[transition-state theory on r2SCAN+rVV10] amorphous SiO₂ (4.1 OH/nm²), etch step (*O)3Si(OH) + HBr(g) → (*O)3SiBr + H2O(g) (HBr replacing OH), at one SiO₄ unit with initial-state Si–O distances of 1.59, 1.61, 1.64 and 1.65 Å, lateral cell area 1.45 nm² (remark: this method missed its lab check on barriers; a lower path may exist; one patch of a glass that a learned potential made; one site of one small amorphous model; the surface is metastable, as it has a lower form): log10 of the rate in s⁻¹ at which a free site reacts over the barrier with the gas at 1 Torr, 25 °C = -15.6, log10 of the rate in s⁻¹ at which a free site reacts over the barrier with the gas at 1 Torr, 250 °C = -7.7, log10 of the rate in s⁻¹ at which a free site reacts over the barrier with the gas at 1 Torr, 600 °C = -3.5, log10 of the rate constant (s⁻¹) from the adsorbed state at 25 °C = -13.1, log10 of the rate constant (s⁻¹) from the adsorbed state at 250 °C = -1.9, log10 of the rate constant (s⁻¹) from the adsorbed state at 600 °C = 4.1
[transition-state theory on r2SCAN+rVV10] H-covered Si(110), reaction Ge2H6(g) + H* → GeH3* + GeH4(g) (exchange with a surface group; the molecule's Ge atom gives one of its own H atoms to the leaving group, and takes the surface's) at a surface Si atom, 1.25 nm² cell (remark: not checked against measurements; a lower path may exist): decadic logarithm of the rate per available site in 1/s, from the gas phase over the barrier, at 1 Torr and 400 °C = -6.5, decadic logarithm of the rate per available site in 1/s, from the gas phase over the barrier, at 1 Torr and 600 °C = -4.2, decadic logarithm of the rate per available site in 1/s, from the gas phase over the barrier, at 1 Torr and 800 °C = -2.7, decadic logarithm of the rate per available site in 1/s, from the gas phase over the barrier, at 1 Torr and 1000 °C = -1.6, log10 of the rate constant in s⁻¹ from the adsorbed state at 400 °C = 2.3